First-principles data

PET-OMat-S (machine-learned potential) predicts that Ga2Al3N5 in R3m has an energy of formation of -1.07 eV/atom.
PBE gives monoclinic In4Al2N3Sb3 in Cm, monoclinic an energy of formation of -0.03 eV/atom.
r2SCAN+D4 gives hexagonal In4Se3S in P-6m2, hexagonal (remark: doubtful: it includes the strain energy of another functional's geometry) an energy of formation of -0.68 eV/atom.
SevenNet-l3i5 (machine-learned potential) gives hexagonal MnCoP in P-62m, hexagonal an energy of formation of -0.63 eV/atom.
r2SCAN gives triclinic YLuAl6O12 in P1, triclinic an energy of formation of -3.32 eV/atom.
r2SCAN predicts that monoclinic YAlSi2O7 in C2, monoclinic (remark: doubtful: it includes the strain energy of another functional's geometry) has an energy of formation of -3.34 eV/atom.
TPSS gives trigonal SnWS2Se2 in P3m1, trigonal (remark: doubtful: it includes the strain energy of another functional's geometry) an energy of formation of -0.28 eV/atom.
SevenNet-0 (machine-learned potential) predicts that rhombohedral BiAlO3 in R3, rhombohedral has an energy of formation of -1.98 eV/atom.